At the PBEsol ΔSCF on r2SCAN+rVV10 geometries level, an F atom (bonded to W, and to Ru of the surface) of intact adsorbed WF6 on bare RuAl(110) (coverage 1.00 per nm²) (remark: its lab check passed, but had no case like this; partly dissociated, with a bond stretched by over 18%; at best metastable, as a reacted form is lower) shows a core-level F 1s binding energy (from the Fermi level, calibrated to one measured line) of 684.66 eV.